Calculated properties

Within r2SCAN, Mg3Pt4Sn (space group I4/mmm) is found to have a reflection dip wavelength λ$_{dip}$ of 470 nm and a dip reflectivity R$_{dip}$ of 51 %.
CaNbRh$_{2}$ (space group No. 123) was studied in r2SCAN, where its reflection dip wavelength λ$_{dip}$ equals 670 nm and its dip reflectivity R$_{dip}$ equals 47 %.
Ca$_{2}$GaGe (space group No. 38) was studied in r2SCAN, where its reflection dip wavelength λ$_{dip}$ equals 480 nm and its dip reflectivity R$_{dip}$ equals 42 %.
Within r2SCAN, Sc$_{2}$HfTiN$_{4}$ (space group No. 10) is found to have a reflection dip wavelength λ$_{dip}$ of 520 nm and a dip reflectivity R$_{dip}$ of 10 %.
BaLaNi$_{2}$Ge$_{4}$ (space group No. 38) was studied in r2SCAN, where its reflection dip wavelength λ$_{dip}$ equals 500 nm and its dip reflectivity R$_{dip}$ equals 40 %.
Ti$_{2}$MnAg (space group No. 123) was studied in r2SCAN, where its reflection dip wavelength λ$_{dip}$ equals 510 nm and its dip reflectivity R$_{dip}$ equals 50 %.
MgTiCu$_{2}$ (space group No. 225) was studied in r2SCAN, where its reflection dip wavelength λ$_{dip}$ equals 420 nm and its dip reflectivity R$_{dip}$ equals 31 %.
Within r2SCAN, ErIr3B2 (space group P6/mmm) is found to have a reflection dip wavelength λ$_{dip}$ of 680 nm and a dip reflectivity R$_{dip}$ of 51 %.
MgIrCuIn (space group No. 216) was studied in r2SCAN, where its reflection dip wavelength λ$_{dip}$ equals 460 nm and its dip reflectivity R$_{dip}$ equals 40 %.
Within r2SCAN, ZrZnIn (space group No. 65) is found to have a reflection dip wavelength λ$_{dip}$ of 610 nm and a dip reflectivity R$_{dip}$ of 44 %.
Ba$_{2}$Mg$_{3}$AgSn$_{4}$ (space group No. 115) was studied in r2SCAN, where its reflection dip wavelength λ$_{dip}$ equals 690 nm and its dip reflectivity R$_{dip}$ equals 40 %.
Within r2SCAN, Sc$_{3}$PdGa$_{3}$Si$_{2}$ (space group No. 189) is found to have a reflection dip wavelength λ$_{dip}$ of 520 nm and a dip reflectivity R$_{dip}$ of 49 %.
TaZn$_{5}$ (space group No. 65) was studied in r2SCAN, where its reflection dip wavelength λ$_{dip}$ equals 440 nm and its dip reflectivity R$_{dip}$ equals 46 %.
Within r2SCAN, MgZrRhPt (space group No. 216) is found to have a reflection dip wavelength λ$_{dip}$ of 620 nm and a dip reflectivity R$_{dip}$ of 38 %.
Within r2SCAN, MgZr$_{5}$Rh$_{6}$ (space group No. 71) is found to have a reflection dip wavelength λ$_{dip}$ of 500 nm and a dip reflectivity R$_{dip}$ of 39 %.
Ca$_{2}$PdZn$_{3}$Ge$_{4}$ (space group No. 115) was studied in r2SCAN, where its reflection dip wavelength λ$_{dip}$ equals 480 nm and its dip reflectivity R$_{dip}$ equals 47 %.
DyCoC$_{2}$ (space group No. 38) was studied in r2SCAN, where its reflection dip wavelength λ$_{dip}$ equals 560 nm and its dip reflectivity R$_{dip}$ equals 33 %.
Within r2SCAN, MnNi$_{2}$Ga$_{2}$ (space group No. 164) is found to have a reflection dip wavelength λ$_{dip}$ of 500 nm and a dip reflectivity R$_{dip}$ of 40 %.
La3Al2Si4 (space group C2/m) was studied in r2SCAN, where its reflection dip wavelength λ$_{dip}$ equals 470 nm and its dip reflectivity R$_{dip}$ equals 49 %.
Within r2SCAN+rVV10, TiTaF (space group No. 8) is found to have a reflection dip wavelength λ$_{dip}$ of 590 nm and a dip reflectivity R$_{dip}$ of 43 %.
Within r2SCAN, ZrNi4Ag (space group F-43m) is found to have a reflection dip wavelength λ$_{dip}$ of 420 nm and a dip reflectivity R$_{dip}$ of 48 %.
La2NiRh3 (space group R-3m) was studied in r2SCAN, where its reflection dip wavelength λ$_{dip}$ equals 460 nm and its dip reflectivity R$_{dip}$ equals 52 %.
Within r2SCAN, Ca$_{3}$Cu$_{4}$Si$_{4}$ (space group No. 71) is found to have a reflection dip wavelength λ$_{dip}$ of 690 nm and a dip reflectivity R$_{dip}$ of 36 %.
Zr2CuB2 (space group Cmmm) was studied in r2SCAN, where its reflection dip wavelength λ$_{dip}$ equals 520 nm and its dip reflectivity R$_{dip}$ equals 38 %.
Within r2SCAN, BaGa2Sn2 (space group I4/mmm) is found to have a reflection dip wavelength λ$_{dip}$ of 660 nm and a dip reflectivity R$_{dip}$ of 54 %.
BiSc$_{3}$N$_{2}$ (space group No. 194) was studied in r2SCAN, where its reflection dip wavelength λ$_{dip}$ equals 420 nm and its dip reflectivity R$_{dip}$ equals 29 %.
Ta$_{6}$Rh$_{5}$Pd (space group No. 71) was studied in r2SCAN, where its reflection dip wavelength λ$_{dip}$ equals 700 nm and its dip reflectivity R$_{dip}$ equals 54 %.
Within r2SCAN, LaY$_{2}$S$_{4}$ (space group No. 63) is found to have a reflection dip wavelength λ$_{dip}$ of 650 nm and a dip reflectivity R$_{dip}$ of 10 %.
Rh$_{2}$CuSi (space group No. 123) was studied in r2SCAN, where its reflection dip wavelength λ$_{dip}$ equals 480 nm and its dip reflectivity R$_{dip}$ equals 47 %.
ScPdSn4 (space group I4/mcm) was studied in r2SCAN, where its reflection dip wavelength λ$_{dip}$ equals 410 nm and its dip reflectivity R$_{dip}$ equals 54 %.
CrZn$_{2}$Al (space group No. 123) was studied in r2SCAN, where its reflection dip wavelength λ$_{dip}$ equals 570 nm and its dip reflectivity R$_{dip}$ equals 49 %.
BaSc$_{2}$S$_{3}$ (space group No. 164) was studied in r2SCAN, where its reflection dip wavelength λ$_{dip}$ equals 500 nm and its dip reflectivity R$_{dip}$ equals 5 %.